Computed values

When the (010) surface of sodium nickel oxide (space group Pmmn, No. 59) (t_film = 11.3 Å) is calculated with PBEsol+DMFT, the largest persistent d-electron local moment in the paramagnet is 1.292 μ_B and the maximum short-time (τ = 0) d-shell moment is 1.555 μ_B.
We ran PBEsol+DMFT on MoCS (space group Cmc2_1, No. 36) and found that its largest persistent d-electron local moment in the paramagnet is 0.066 μ_B, its maximum short-time (τ = 0) d-shell moment is 1.733 μ_B and its effective mass enhancement is 1.098.
When the point defect As_Si in Fe6CSi2 (space group P-62m, No. 189) (1/6 substitution) is calculated with PBEsol+DMFT, the largest persistent d-electron local moment in the paramagnet is 1.484 μ_B and the maximum short-time (τ = 0) d-shell moment is 2.120 μ_B.
When Ti4CuGaN2 (space group P-6m2, No. 187) is calculated with PBEsol+DMFT, the largest persistent d-electron local moment in the paramagnet is 0.116 μ_B and the maximum short-time (τ = 0) d-shell moment is 1.551 μ_B.
When Ba3ScRu2O9 (space group P-3m1, No. 164) is calculated with PBEsol+DMFT, the largest persistent d-electron local moment in the paramagnet is 1.672 μ_B and the maximum short-time (τ = 0) d-shell moment is 2.166 μ_B.
When nickel selenide (space group R-3m, No. 166) is calculated with PBEsol+DMFT, the largest persistent d-electron local moment in the paramagnet is 0.091 μ_B, the maximum short-time (τ = 0) d-shell moment is 1.069 μ_B and the effective mass enhancement is 1.343.
We ran PBEsol+DMFT on the (101) surface of Ti3Pd2 (space group P4/mmm, No. 123) (t_film = 5.6 Å) and found that its largest persistent d-electron local moment in the paramagnet is 0.724 μ_B, its maximum short-time (τ = 0) d-shell moment is 1.783 μ_B and its effective mass enhancement is 1.455.
When ordered Mn3Al0.75Ga0.25 (space group Im-3m, No. 229) is calculated with PBEsol+DMFT, the largest persistent d-electron local moment in the paramagnet is 1.859 μ_B and the maximum short-time (τ = 0) d-shell moment is 2.594 μ_B.
When NiV2Se4 (space group P-1, No. 2) is calculated with PBEsol+DMFT, the largest persistent d-electron local moment in the paramagnet is 0.712 μ_B, the maximum short-time (τ = 0) d-shell moment is 1.985 μ_B and the effective mass enhancement is 1.786.
We ran PBEsol+DMFT on L10 NiPt and found that its largest persistent d-electron local moment in the paramagnet is 0.326 μ_B and its maximum short-time (τ = 0) d-shell moment is 1.066 μ_B.
We ran PBEsol+DMFT on the point defect La_Ba in Ba2ScRuO6 (space group Fm-3m, No. 225) (1/6 substitution) (remark: not the ground state) and found that its largest persistent d-electron local moment in the paramagnet is 2.377 μ_B and its maximum short-time (τ = 0) d-shell moment is 2.686 μ_B.
When Al substituting for Ge in Mn2Co3Ge (space group P-3m1) (1 in 6) is calculated with PBEsol+DMFT, the largest persistent d-electron local moment in the paramagnet is 3.325 μ_B and the maximum short-time (τ = 0) d-shell moment is 3.530 μ_B.
We ran PBEsol+DMFT on Ti3Pt (space group Pm-3n) and found that its largest persistent d-electron local moment in the paramagnet is 0.204 μ_B and its maximum short-time (τ = 0) d-shell moment is 1.642 μ_B.
We ran PBEsol+DMFT on Ta3VW4 (space group P4/mmm, No. 123) and found that its largest persistent d-electron local moment in the paramagnet is 0.147 μ_B, its maximum short-time (τ = 0) d-shell moment is 1.782 μ_B and its effective mass enhancement is 1.039.
When the (11-20) surface of VPdS2 (space group P-6m2) (7.7 Å film) is calculated with PBEsol+DMFT, the largest persistent d-electron local moment in the paramagnet is 0.653 μ_B, the maximum short-time (τ = 0) d-shell moment is 1.907 μ_B and the effective mass enhancement is 1.397.
We ran PBEsol+DMFT on FeCo8Ni3 (space group P-31m) and found that its largest persistent d-electron local moment in the paramagnet is 1.747 μ_B, its maximum short-time (τ = 0) d-shell moment is 2.364 μ_B and its effective mass enhancement is 2.287.
When CrHfCN (space group P4/mmm, No. 123) is calculated with PBEsol+DMFT, the largest persistent d-electron local moment in the paramagnet is 2.681 μ_B and the maximum short-time (τ = 0) d-shell moment is 2.998 μ_B.
When the neutral point defect V_Ni (site 1 of 5) in FePt3Ni8 (space group P2/m, No. 10) (24-atom supercell) is calculated with PBEsol+DMFT, the largest persistent d-electron local moment in the paramagnet is 2.751 μ_B and the maximum short-time (τ = 0) d-shell moment is 2.927 μ_B.
We ran PBEsol+DMFT on the point defect P_S (next to 2 Cr) in LaCrS3 (space group Pnma, No. 62) (1/24 substitution) and found that its largest persistent d-electron local moment in the paramagnet is 3.176 μ_B and its maximum short-time (τ = 0) d-shell moment is 3.385 μ_B.
When the neutral point defect Ti_i in TiVSn2S8 (space group C2/m, No. 12) (24-atom supercell) is calculated with PBEsol+DMFT, the largest persistent d-electron local moment in the paramagnet is 2.188 μ_B and the maximum short-time (τ = 0) d-shell moment is 2.545 μ_B.
When Fe2Al (space group I4_1/amd, No. 141) is calculated with PBEsol+DMFT, the largest persistent d-electron local moment in the paramagnet is 1.831 μ_B and the maximum short-time (τ = 0) d-shell moment is 2.347 μ_B.
When the (0001) surface of Ir3Rh (space group P6_3/mmc, No. 194) (t_film = 4.4 Å) is calculated with PBEsol+DMFT, the largest persistent d-electron local moment in the paramagnet is 0.168 μ_B, the maximum short-time (τ = 0) d-shell moment is 1.303 μ_B and the effective mass enhancement is 1.061.
When the (11-20) surface of HfNi2As2 (space group P-3m1) (7.9 Å film) is calculated with PBEsol+DMFT, the largest persistent d-electron local moment in the paramagnet is 0.123 μ_B, the maximum short-time (τ = 0) d-shell moment is 1.008 μ_B and the effective mass enhancement is 1.302.
We ran PBEsol+DMFT on beta-TiCu4 and found that its largest persistent d-electron local moment in the paramagnet is 0.125 μ_B, its maximum short-time (τ = 0) d-shell moment is 1.678 μ_B and its effective mass enhancement is 1.119.